Simulation summary

rhombohedral potassium hexahydroxoplumbate(IV) (R-3), (11-20) surface, top layer a half-occupied layer of H, then O, a half-occupied layer of H and O / DFT-r2SCAN / surface relaxation Δz of the outer H atoms (relative to the slab center, outward positive): 0.24 angstrom